SrHfP2O8 (P-3) | SevenNet-l3i5 (machine-learned potential) | lowest optical phonon at the zone centre (negative if imaginary): -47.56 cm⁻¹